At the r²SCAN+rVV10 level, P6/mmm NbB2(10-11) on F-43m InSb(110) shows a minimum distance across the interface d_min of 2.33 angstrom and an interfacial dipole energy of 0.212 eV.